Simulation summary

* Ge substituting for one W atom in the first layer of the W(110) surface: rev-vdW-DF2 (remark: this method missed its lab check on pure metals) substitution energy (Ge taken from solid Ge, W returned to solid W) -1.14 eV, segregation energy (from the like site 4.4 Å deep, negative if this site is favored) -2.27 eV